DFT results

bixbyite indium sesquioxide, Se_O, charge +1, spin 1/2, about C1 symmetry, nucleus: In with 6 O at 2.16 to 2.22 Å, 3.44 Å from the atom with the most spin
functional: DD-PBE0 on HSE06 geometries
remark: this charge is never the stable one; the isotropic part lacks core polarization
A_iso(¹¹⁵In): -53.6 MHz
axial hyperfine parameter b for indium-115 (with A∥ = a + 2b): -1.16 MHz